r2SCAN+rVV10 predicts that a (001)-oriented ferroelectric BaTiO3 film (P4mm) sandwiched between short-circuited cobalt-terminated CoAl(001) electrodes (16 cation planes thick, ending in TiO2 below and BaO above, CsCl-type CoAl strained to fit the film, abrupt single-domain model, polarized away from the top interface, planes counted from the interface that the polarization points away from) (remark: not checked against measurements) has a density of states at the Fermi level in cation plane 13 of 0.00042 per eV per cation, a density of states at the Fermi level in cation plane 14 of 0.049 per eV per cation, a density of states at the Fermi level in cation plane 15 of 0.0063 per eV per cation and a density of states at the Fermi level in cation plane 16 of 0.24 per eV per cation.
r2SCAN meta-GGA predicts that an In atom (bonded to 4 O; to 5 O without the defect; 3.04 Å from the defect) at an O vacancy holding two H (charge 0; as two H on metals; the missing O was bonded to 2 In, 1 Ga and 1 Zn; nearest metals Zn at 1.9 Å, Ga at 2.1 Å, In at 2.5 Å, In at 3.1 Å and In at 3.6 Å) in amorphous In-Ga-Zn oxide (In:Ga:Zn = 3:2:1) (remark: such values missed their lab check, which had only other elements; a learned potential made the glass; the sign means little, as η is near 1) has a quadrupole coupling C_Q of ¹¹⁵In of 198 MHz and a field-gradient asymmetry η of 0.98.
RPBE//r2SCAN+rVV10 predicts that the reaction O-SiH(NMe2)2* + NH2 → O-SiH(NMe2)(NMeCH2)* + NH3 (hydrogen abstraction by a radical; following O-H* + SiH(NMe2)3 → O-SiH(NMe2)2* + HNMe2; the grafted Si is bonded to one O of the surface) on α-cristobalite SiO2(101) surface with 4.9 single silanol groups/nm² (cell area 1.63 nm²) (remark: not checked against measurements) has a reaction energy (from the separated reactants to the separated products) of -0.75 eV, a reaction energy (from the separated reactants to the adsorbed products, before desorption) of -0.75 eV and a desorption energy of the gaseous product of 0.00 eV.
rev-vdW-DF2 on r2SCAN+rVV10 geometries gives one He atom in Si28B24N54C8H10 model of amorphous SiBCN with 8 at.% hydrogen (lowest-energy interstitial site of one cell, centre 3.08 Å from the nearest pristine host atom, shortest contact with the host He···H 3.08 Å) (remark: not checked against measurements; the glass is a bond-switching model) a solution energy (from the free gas, negative if bound) of -0.07 eV.
rev-vdW-DF2 predicts that cyclo-CH(CH2CH3)CH2CH2CH2CH2CH2 adsorbed on Ru(0001) has a zero-point energy change on adsorption of -0.11 eV, a net Bader charge on the adsorbate of 0.03 e, a work function change on adsorption (one adsorbate per 1.02 nm²) of -1.06 eV and a highest harmonic wavenumber of the adsorbate of 3015 cm-1.
HISS predicts that vacant O site near the boundary between non-crystalline HfO2 and non-crystalline InGaZn4O7 (0.6 Å into the amorphous InGaZn4O7 from interface 1, total charge 0, reaction: the O vacancy + H2 → 2 H on its cations) (remark: one path at one site in one model; the H2 is bound to the site; the products have a lower arrangement; not checked against measurements) has a reverse barrier of 1.52 eV.
r2SCAN+rVV10//rev-vdW-DF2 gives an adsorbed layer of NH3 on Al-terminated Al3Ti(110) (supercell area of 1.4 nm²) (remark: not checked against measurements) a mean adsorption energy per adsorbate (negative if bound) (0.7 per nm²) of -0.92 eV, a mean adsorption energy per adsorbate (negative if bound) (2.9 per nm²) of -0.75 eV and a mean adsorption energy per adsorbate (negative if bound) (4.3 per nm²) of -0.65 eV.
r2SCAN on HSE06 geometries gives B_C in 3C-SiC (3C polytype, charge +1, spin 1, about C3v symmetry, nucleus: C with 4 Si at 1.88 to 1.89 Å, 6.16 Å from the atom with the most spin, mean of 6 alike) (remark: the ground state is unsure; in a test radical the isotropic part was over 25% off the all-electron value) an isotropic ¹³C hyperfine coupling a of 2.18 MHz and an axial ¹³C hyperfine coupling b (A∥ = a + 2b) of 1.19 MHz.